Formula & Space group & Case & Method & Remark & Result \\
\hline
monoclinic La2Ag2O5 & C2/m, monoclinic & - & r²SCAN & - & shortest distance from Ag to its first shell of neighbours 2.072 Å; longest distance from Ag to its first shell of neighbours 2.133 Å \\
cubic silver arsenate & P-43n, cubic & +1% biaxial strain parallel to (001) & r²SCAN & doubtful: two programs disagree under PBEsol & shortest distance from Ag to its first shell of neighbours 2.356 Å \\